Computed values

According to r²SCAN, the Zn–Ga complex (Zn<sub>Al</sub>–Ga<sub>Al</sub>) in wurtzite aluminum nitride (charge state -1) (remark: such values missed their lab check, which had only other elements) has an initial-state Al 2p core-level binding-energy shift relative to the perfect crystal, averaged over 4 atoms 2.7 Å from the defect center of -0.64 eV, an initial-state Al 2p BE shift vs. pristine bulk (one atom, 3.8 Å from defect center) of -0.56 eV and an initial-state Al 2p core-level binding-energy shift relative to the perfect crystal, averaged over 2 atoms 4.4 Å from the defect center of -0.56 eV.